Simulation summary

trigonal In5GaP3Sb3 (P3m1) by DFT-PBEsol -> formation energy -0.08 eV per atom